DFT results

atomic N on Co(0001)-(1×1)-H (H in fcc hollows), adsorbate density 1.19 nm^-2; r²SCAN+rVV10 (remark: at best metastable, as a reacted form is lower in r2SCAN+rVV10); net QTAIM charge of the adsorbate -0.78 e; work function shift upon adsorption 0.22 eV; absolute Hirshfeld spin moment of the adsorbate 0.06 μB
zinc–oxygen bond breaking in Zn(OH)(H2O)2–OSn(OH)3 on reaction with H3PO4 in water (cluster model of an oxide of indium, gallium, zinc or tin, for example IGZO or ITO), with 3 extra explicit water molecules and 1 M etchant, route where the new group first attaches to the metal; ωB97M-V/C-PCM//B3LYP-D4 (remark: this method missed its lab check; includes the metal's uptake of water; the metal may hold too few waters; forms with a further bridge, which can be much lower, were left out); reactant-complex free energy at 25 °C, referenced to the free reactants -138.5 kJ/mol; intermediate free energy referenced to the free reactants (bond not yet broken, entering group other than water bonded to the metal, 25 °C) -144.8 kJ/mol; free energy of the second transition state (Zn–O bond breaking) relative to the isolated reactants at 25 °C -124.2 kJ/mol; ΔG of the product complex vs. separated reactants (25 °C) -141.9 kJ/mol
gaseous Fe(CO)4(N2), name: tetracarbonyl(dinitrogen)iron; ωB97M-V//ωB97X-D3(BJ) (remark: not checked against measurements; the double hybrid and the other functionals disagree); vertical ionisation energy (VIE) 7.89 eV; electron affinity (vertical) 0.09 eV; electron affinity (adiabatic, anion in loosely held pieces) 1.62 eV
a-InZnO (In:Zn = 1:1), In atom (with a share of the trapped electrons; neighbours O at 2.14, 2.15 and 2.20 Å; nearest metal Zn at 2.71 Å; 1.45 Å from the defect) at an O vacancy (charge 0; the missing O was bonded to 1 In and 3 Zn; nearest metals In at 1.5 Å, Zn at 1.9 Å, Zn at 2.2 Å, Zn at 2.9 Å and Zn at 3.3 Å); HSE06 on r²SCAN geometries (remark: such values missed their lab check, which had only other elements; a learned potential made the glass); ¹¹⁵In C_Q -306 MHz; electric field gradient asymmetry parameter 0.74
GaN, Mn-F pair (Mn_Ga–F_i), charge +2, spin 1/2, about Cs symmetry, nucleus: Ga with 4 N at 1.92 to 2.01 Å, 3.04 Å from the atom with the most spin, mean of 2 alike; r²SCAN on HSE06 geometries (remark: may be spin-contaminated); ⁶⁹Ga quadrupole coupling constant 24.0 MHz; net unpaired spin inside the atomic Voronoi polyhedron 0.006 electrons
α-MoTe2, substitutional Na on the Mo site (Na_Mo); r²SCAN+rVV10 with HSE06 band edges (remark: a further charge may be stable); lowest stable defect charge state -2 e
the reactant complex of the gas-phase oxygen transfer Mo(CH2CHCHCH2)2 + N2O → MoO(CH2CHCHCH2)2 + N2, triplet; PBE0-D3(BJ)//ωB97X-D3(BJ) (remark: not checked against measurements); enthalpy relative to the separated reactants at 298 K -20.4 kJ/mol
surface dissociation step CH3O* + * → CH3* + O* on Al/Ru-terminated RuAl(110); r²SCAN+rVV10//rev-vdW-DF2 (remark: not checked against measurements; the slab's lower magnetic state isn't used); ΔE_rxn (species adsorbed separately) -0.89 eV